Crystal  Space group  Case  Theory  Remark  Result
monoclinic zirconia  -  In–vacancy pair moving on the Zr sublattice, -5 charge state  r²SCAN  The guest and the vacancy have formal charges of one sign, so they may repel, and be kept together only by the definition  migration barrier E_m in the [0 0 1] direction 2.04 eV; highest saddle-point energy for solute jumps 1.74 eV; upper limit on E_mig for (1 0 0) in-plane diffusion 2.73 eV; upper bound for the barrier height of long-range 3-D migration 3.54 eV
KLiTe  P4/nmm  interstitial Li (Li_i) diffusion, ion charge: 1, path: the easiest  r²SCAN+rVV10 on a learned potential's paths  -  activation energy for migration 0.40 eV
θ-alumina  -  S–vacancy pair moving on the O sublattice, +2 charge state  HSE  -  migration barrier E_m in the [0 1 0] direction 2.29 eV; highest saddle-point energy for solute jumps 1.40 eV
rutile germanium dioxide  -  interstitial F (F_i) diffusion, -1 charge state  RPA+ on r²SCAN's orbitals  this method missed its lab check  activation energy for migration along [0 0 1] 0.07 eV
zincblende zinc selenide  -  interstitial Hf (Hf_i) diffusion, +4 charge state  HSE  In r2SCAN a form with the displaced host atom further from the guest, or the host further rearranged, lies up to 0.1 eV below the lowest compact form  E_mig for 3D diffusion 0.93 eV
GaAlN2  Pmc21  migration of the N vacancy, ion charge: -3, path: the easiest  HSE06 on a learned potential's paths  -  activation energy for migration 2.81 eV
fcc cobalt  -  interstitial Co (Co_i) diffusion, path: the easiest  r²SCAN on a learned potential's paths  -  activation energy for migration 0.43 eV
wurtzite aluminum nitride  -  Sn–vacancy pair moving on the Al sublattice, -2 charge state  HSE  this method missed its lab check  activation energy for migration in the (0 0 1) plane 2.73 eV